Crystal, Space group, System, Functional, Remark, Result
"a-InGaZnO4 (low density, 5.24 g/cc)", -, "In atom (bonded to 5 O at 2.07 to 2.20 Å), quenched sample no. 7, free of defects", r2SCAN with semicore states, "such values missed their lab check, which had only other elements; a learned potential made the glass", quadrupole coupling C_Q of ¹¹⁵In -102 MHz
quartz (silicon(IV) oxide), "P3221, No. 154", "defect pair of a phosphorus substitutional on silicon and a gallium substitutional on silicon, charge -1, spin 1/2, about C1 symmetry, nucleus: O with 1 P at 1.60 Å and 1 Si at 1.61 Å, 1.6 Å from the atom with the most spin", DD-PBE0 on HSE06 geometries, this charge is never the stable one, isotropic ¹⁷O hyperfine coupling a -24.2 MHz; axial ¹⁷O hyperfine coupling b (A∥ = a + 2b) -4.06 MHz; quadrupole coupling eQVzz/h of ¹⁷O -7.72 MHz; net spin on the atom (in its Voronoi cell) 0.025 electrons
baddeleyite-type hafnium(IV) oxide, -, "fluorine substitutional on oxygen, O site with CN = 3, q = +1, defect conc. 1E20/cm3, excl. free-carrier scattering, direction-averaged", HSE06 (partly with r2SCAN force constants) + T-matrix and Boltzmann transport, the same calculation in r2SCAN missed its lab check on dopants that give free carriers; the defect's scattering is probably a little low; the host's anharmonic force constants fit less well than usual, lattice thermal conductivity at 200 K 20.2 W/(m K); lattice thermal conductivity at 400 K 9.23 W/(m K); lattice thermal conductivity at 600 K 6.21 W/(m K)
diamond cubic Si, Fd-3m, "Mo on Si's site, net spin 2 μB at charge 0 and 1 μB at charge -1", r²SCAN, "one charge would lose its carrier to a band; such barriers missed their lab check, and real ones can be far lower", classical capture barrier from the configuration-coordinate curves (electron capture at charge 0) 0.06 eV; Marcus capture barrier (electron capture at charge 0) 0.06 eV